Simulation summary

| formula | space group | system | method | result |
|---|---|---|---|---|
| Cd4Se2STe | Pm | - | PET-OMat-S (machine-learned potential) | lowest optical phonon at the zone centre (negative if imaginary) 28.50 cm⁻¹ |
| InTlCs2F6 | Fm-3m | - | DFT (PBEsol) | lowest optical phonon at the zone centre (negative if imaginary) -56.09 cm⁻¹ |
| ZnIrTaMg | F-43m | - | PET-OMAD-S (machine-learned potential) | lowest optical phonon at the zone centre (negative if imaginary) 106.9 cm⁻¹ |
| Ni2TiSi2 | I4/mmm | - | r2SCAN meta-GGA | lowest optical phonon at the zone centre (negative if imaginary) 168.3 cm⁻¹ |
| RhCuScSi2 | I-4m2 | - | SevenNet-l3i5 (machine-learned potential) | lowest optical phonon at the zone centre (negative if imaginary) 131.3 cm⁻¹ |
| Sc2Si | P63/mmc | - | DFT (PBEsol) | lowest optical phonon at the zone centre (negative if imaginary) 146.9 cm⁻¹ |
| alpha-IrV | - | -1% axial strain in the [100] direction | DFT (PBEsol) | lowest optical phonon at the zone centre (negative if imaginary) 122.1 cm⁻¹ |
| AgRhCa | Imma | - | DFT (PBEsol) | lowest optical phonon at the zone centre (negative if imaginary) 69.42 cm⁻¹; electron-phonon coupling constant λ 0.495; electrons' mean free path at 300 K 4.933 nm |
| NaBiS2 (sodium bismuth disulfide) | R-3m | - | r2SCAN meta-GGA | lowest optical phonon at the zone centre (negative if imaginary) 78.29 cm⁻¹ |
| CIn4Cl6O | R3m | - | HSE06+D3(BJ) | lowest optical phonon at the zone centre (negative if imaginary) -64.31 cm⁻¹ |
| HgMoN2 | P63mc | - | r2SCAN meta-GGA | lowest optical phonon at the zone centre (negative if imaginary) -75.59 cm⁻¹ |
| CdCa2H6 | Fm-3m | - | PET-OMAD-S (machine-learned potential) | lowest optical phonon at the zone centre (negative if imaginary) -540.1 cm⁻¹ |